Simulation summary

Crystal, Space group, Method, Density of states within about 0.4 eV of the Fermi level [states/eV per atom]
Y3PtAl3Ge2, P-62m, PBEsol, 0.396